Crystal	Case	Functional	Remark	Net Bader charge on the adsorbate's original atoms [e]	Vacuum level shift on adsorption [eV]	Magnitude of the adsorbate's Hirshfeld spin moment [μB]
F2 on hydroxylated wurtzite-phase ZnO(0001) carrying 5.6 μ-OH groups per nm²	coverage 0.92 per nm², reacted: split into 2 × F (on Zn), 1 F-F bond opened	r2SCAN+rVV10	a self-trapped state could be lower; the gap nearly closes, so it's sensitive to the cell and method; the slab has an unscreened polarization field	-1.59	0.98	0.00